DFT-r2SCAN predicts that Fe1 Ni1 Pt6 [#123] has a C_abs/V of a small sphere in water (400–700 nm) of 10 μm²/μm³ and a C_abs/V of a small sphere in water (700–1350 nm) of 2.8 μm²/μm³.

DFT-r2SCAN gives Co5 Ga4 Mn1 [#123] a C_abs/V of a small sphere in water (400–700 nm) of 15 μm²/μm³ and a C_abs/V of a small sphere in water (700–1350 nm) of 6.4 μm²/μm³.

DFT-r2SCAN gives Ag1 Au1 Ca4 Pt2 [#166] a C_abs/V of a small sphere in water (400–700 nm) of 28 μm²/μm³ and a C_abs/V of a small sphere in water (700–1350 nm) of 7.1 μm²/μm³.

DFT-r2SCAN predicts that La2PtCuZn4 [Amm2] has a C_abs/V of a small sphere in water (400–700 nm) of 16 μm²/μm³ and a C_abs/V of a small sphere in water (700–1350 nm) of 5.6 μm²/μm³.

r²SCAN+rVV10 gives As1 Ca1 [#194] a C_abs/V of a small sphere in water (400–700 nm) of 13 μm²/μm³ and a C_abs/V of a small sphere in water (700–1350 nm) of 0.34 μm²/μm³.

DFT-r2SCAN gives L21 Fe2CrGa a C_abs/V of a small sphere in water (400–700 nm) of 12 μm²/μm³ and a C_abs/V of a small sphere in water (700–1350 nm) of 4.3 μm²/μm³.

DFT-r2SCAN gives Si2 Ti1 Zr1 [#31] a C_abs/V of a small sphere in water (400–700 nm) of 15 μm²/μm³ and a C_abs/V of a small sphere in water (700–1350 nm) of 5.1 μm²/μm³.

DFT-r2SCAN gives In5 Ru1 Y1 [#123] a C_abs/V of a small sphere in water (400–700 nm) of 12 μm²/μm³ and a C_abs/V of a small sphere in water (700–1350 nm) of 6.0 μm²/μm³.

DFT-r2SCAN gives Ag5 In2 Mg2 [#38] a C_abs/V of a small sphere in water (400–700 nm) of 9.6 μm²/μm³ and a C_abs/V of a small sphere in water (700–1350 nm) of 3.8 μm²/μm³.

r²SCAN+rVV10 gives P1 Sb1 Te2 Y4 [#10] a C_abs/V of a small sphere in water (400–700 nm) of 12 μm²/μm³ and a C_abs/V of a small sphere in water (700–1350 nm) of 14 μm²/μm³.

DFT-r2SCAN predicts that N2 P1 S3 Y6 [#12] has a C_abs/V of a small sphere in water (400–700 nm) of 20 μm²/μm³ and a C_abs/V of a small sphere in water (700–1350 nm) of 18 μm²/μm³.

DFT-r2SCAN predicts that Au2 Ba1 Ga3 [#191] has a C_abs/V of a small sphere in water (400–700 nm) of 18 μm²/μm³ and a C_abs/V of a small sphere in water (700–1350 nm) of 3.7 μm²/μm³.

DFT-r2SCAN predicts that As4 P1 S3 Sc8 [#166] has a C_abs/V of a small sphere in water (400–700 nm) of 13 μm²/μm³ and a C_abs/V of a small sphere in water (700–1350 nm) of 15 μm²/μm³.

DFT-r2SCAN predicts that Au1 Ga4 Ir1 Y2 [#38] has a C_abs/V of a small sphere in water (400–700 nm) of 14 μm²/μm³ and a C_abs/V of a small sphere in water (700–1350 nm) of 5.5 μm²/μm³.

DFT-r2SCAN predicts that Zr4RhIr2 [R-3m] has a C_abs/V of a small sphere in water (400–700 nm) of 15 μm²/μm³ and a C_abs/V of a small sphere in water (700–1350 nm) of 6.2 μm²/μm³.

DFT-r2SCAN gives Pd1 Sn1 Ti2 [#139] a C_abs/V of a small sphere in water (400–700 nm) of 17 μm²/μm³ and a C_abs/V of a small sphere in water (700–1350 nm) of 6.3 μm²/μm³.

DFT-r2SCAN predicts that Al3 Ir2 La1 [#63] has a C_abs/V of a small sphere in water (400–700 nm) of 22 μm²/μm³ and a C_abs/V of a small sphere in water (700–1350 nm) of 5.9 μm²/μm³.

r²SCAN+rVV10 gives Cl9 Cs3 Pb2 [#164] a C_abs/V of a small sphere in water (400–700 nm) of 5.8 μm²/μm³ and a C_abs/V of a small sphere in water (700–1350 nm) of 6.8 μm²/μm³.

DFT-r2SCAN predicts that Al9 Co2 Y1 [#191] has a C_abs/V of a small sphere in water (400–700 nm) of 11 μm²/μm³ and a C_abs/V of a small sphere in water (700–1350 nm) of 2.9 μm²/μm³.

DFT-r2SCAN gives Li1 Si2 Th2 [#127] a C_abs/V of a small sphere in water (400–700 nm) of 13 μm²/μm³ and a C_abs/V of a small sphere in water (700–1350 nm) of 4.2 μm²/μm³.

DFT-r2SCAN gives Bi1 P2 Sc6 Se3 [#12] a C_abs/V of a small sphere in water (400–700 nm) of 14 μm²/μm³ and a C_abs/V of a small sphere in water (700–1350 nm) of 12 μm²/μm³.

DFT-r2SCAN gives Ag1 Pd1 Pt1 Sb1 [#216] a C_abs/V of a small sphere in water (400–700 nm) of 17 μm²/μm³ and a C_abs/V of a small sphere in water (700–1350 nm) of 8.2 μm²/μm³.

DFT-r2SCAN predicts that MoRh2Cu [I4/mmm] has a C_abs/V of a small sphere in water (400–700 nm) of 6.4 μm²/μm³ and a C_abs/V of a small sphere in water (700–1350 nm) of 3.1 μm²/μm³.

DFT-r2SCAN gives La1 P1 S1 [#62] a C_abs/V of a small sphere in water (400–700 nm) of 6.6 μm²/μm³ and a C_abs/V of a small sphere in water (700–1350 nm) of 3.2 μm²/μm³.

DFT-r2SCAN gives Au2 Ca1 Pt1 [#123] a C_abs/V of a small sphere in water (400–700 nm) of 19 μm²/μm³ and a C_abs/V of a small sphere in water (700–1350 nm) of 3.8 μm²/μm³.

DFT-r2SCAN gives YIr2Al10 [Cmcm] a C_abs/V of a small sphere in water (400–700 nm) of 10 μm²/μm³ and a C_abs/V of a small sphere in water (700–1350 nm) of 3.8 μm²/μm³.

DFT-r2SCAN gives Ag1 Ba6 Mg5 [#65] a C_abs/V of a small sphere in water (400–700 nm) of 27 μm²/μm³ and a C_abs/V of a small sphere in water (700–1350 nm) of 12 μm²/μm³.

DFT-r2SCAN predicts that Ag1 Ca1 Mg2 [#63] has a C_abs/V of a small sphere in water (400–700 nm) of 18 μm²/μm³ and a C_abs/V of a small sphere in water (700–1350 nm) of 3.6 μm²/μm³.

DFT-r2SCAN gives Ir3 Mg2 Si1 [#65] a C_abs/V of a small sphere in water (400–700 nm) of 16 μm²/μm³ and a C_abs/V of a small sphere in water (700–1350 nm) of 8.1 μm²/μm³.

DFT-r2SCAN predicts that Ga3 La2 Rh1 [#8] has a C_abs/V of a small sphere in water (400–700 nm) of 16 μm²/μm³ and a C_abs/V of a small sphere in water (700–1350 nm) of 4.9 μm²/μm³.

DFT-r2SCAN gives Mg1 Sn1 [#59] a C_abs/V of a small sphere in water (400–700 nm) of 6.8 μm²/μm³ and a C_abs/V of a small sphere in water (700–1350 nm) of 2.6 μm²/μm³.

DFT-r2SCAN gives ScPd2Ga [Fm-3m] a C_abs/V of a small sphere in water (400–700 nm) of 24 μm²/μm³ and a C_abs/V of a small sphere in water (700–1350 nm) of 5.5 μm²/μm³.